DFT results

SnTlCl3 [R-3, rhombohedral], In_Sn center, substitution level 1/6; LDA; calculated largest gap near EF: 1.545 eV; calculated electronic gap between occupied and empty levels: 0.180 eV